DFT results

We ran r²SCAN on ZrNbCAs [P-6m2] and found that its average volume per atom is 15 Å3/atom.

We ran r2SCAN+rVV10 on CsBa2PCl2 [P63/mmc] and found that its calculated density is 3.85 g/cm^3, its formation energy with respect to competing phases is 19 meV per atom and its crystal binding energy relative to isolated atoms is 3.99 eV per atom.

We ran r2SCAN+rVV10 on cubic CdRh2Se4 [Fd-3m, No. 227] and found that its calculated density is 6.97 g/cm^3, its formation energy with respect to competing phases is 11 meV per atom and its crystal binding energy relative to isolated atoms is 3.97 eV per atom.

We ran r²SCAN on tetragonal As20Hf5Mg4Sc11 [I4/m, No. 87] and found that its K0 is 93 GPa.